1. HfZr$_{2}$TiO$_{8}$ (space group Pmm2, No. 25): LDA+U (remark: doubtful: the cell and its end members may not have kept one structure) E$_{mix}$ (ref. HfZr$_{3}$O$_{8}$ and HfTi$_{3}$O$_{8}$, both P$\bar{4}$m2) 17.64 meV per atom